With r2SCAN meta-GGA, we obtain for a primary N recoil in BN (hexagonal BN structure, bonded to 3 B, 192-atom cell at 0 K, at r2SCAN+rVV10's lattice, kicked along [0 -1 1 0.32], 63° from pointing at a bonded neighbour, on a line that passes 1.2 Å from the B atom 2.6 Å ahead, one trajectory after a recoil of 24.8 eV) (remark: not checked against measurements) a stored energy of the relaxed damage of 11.08 eV.
Calculations on a primary S recoil in MoS₂ (2H polytype, bonded to 3 Mo, 150-atom cell at 0 K, at r2SCAN+rVV10's lattice, kicked along [-0.18 -0.82 1 0.12], 50° from pointing at a bonded neighbour, on a line that passes 0.8 Å from the Mo atom 3.9 Å ahead, one trajectory after a recoil of 24.8 eV) with HSE06 on r2SCAN geometries (remark: not checked against measurements) yield a stored energy of the relaxed damage of 6.06 eV.
With r2SCAN molecular dynamics, we obtain for a primary O recoil in InGaZnO₄ (layered, Ga/Zn-ordered structure, axes b < a < c, bonded to 3 In and 1 Zn, 182-atom cell at 0 K, kicked about 3° off [010], 43° from pointing at a bonded neighbour, on a line that passes 0.2 Å from the O atom 3.3 Å ahead) (remark: not checked against measurements; may depend on the k-points and the cell's size) a stored energy of the relaxed damage for a recoil energy of 14.3 eV of 6.12 eV.
Calculations on a recoiling W atom in WSe2 (2H polytype, bonded to 6 Se, 150-atom cell at 0 K, at r2SCAN+rVV10's lattice, kicked along [-0.32 1 -0.68 -0.47], 16° from pointing at a bonded neighbour, on a line that passes 0.7 Å from the Se atom 2.4 Å ahead) with r2SCAN molecular dynamics (remark: not checked against measurements) yield a stored energy of the relaxed damage for a recoil energy of 29.7 eV of 8.57 eV, a stored energy of the relaxed damage for a recoil energy of 39.1 eV of 14.10 eV and a stored energy of the relaxed damage for a recoil energy of 42.8 eV of 6.83 eV.